DFT results

- Ca2Ag3VO6 (Fddd): r2SCAN meta-GGA net magnetic moment μ 0.00 Bohr magnetons per atom
- VNiSi (F-43m): SevenNet-l3i5 (machine-learned potential) E_f -0.36 eV/atom
- NbSi3C2Ge2 (P3m1): r2SCAN meta-GGA density of electronic states g(E) within roughly 0.2 eV on either side of the Fermi level 0.350 states/eV per atom
- Zn2InAlO5 (P63/mmc), (0001)-plane biaxial strain: -1%: DFT (PBEsol) calculated E_gap 1.56 eV
- HfSnS4, ultrathin sheet: DFT (PBEsol) VBM depth below vacuum 6.61 eV
- Zr3Si3N8 (Pm), lattice fixed to that of Ge3Si3N8: DFT (PBEsol) calculated Eg (direct) 1.907 eV
- Zn4InGaO7 (P63/mmc), (0001)-plane biaxial strain: -2.4%: MACE-MPA-0 (machine-learned potential) strain energy 11.28 meV per atom, mean biaxial stress (tension positive) -6.381 GPa
- ScAlO3 perovskite (Pnma), -3% uniaxial strain along [001]: DFT (PBEsol) strain energy 8.586 meV per atom, longitudinal stress in uniaxial tension (+) or compression (−) -9.447 GPa
- NaLaTi2O6 (Pmm2), at a pressure of 2.5 GPa: DFT-LDA calculated Eg (direct) 2.111 eV
- IrCoSi2 (P21), +2.4% strain applied along the [001] axis: DFT (PBE) strain energy 2.830 meV per atom, longitudinal stress in uniaxial tension (+) or compression (−) 3.013 GPa
- YScGaN3 (Imm2): r2SCAN meta-GGA CBM effective mass 0.38 m0
- PtNi4Cu5 (P4/mmm): MACE-MPA-0 (machine-learned potential) incompressibility 163 GPa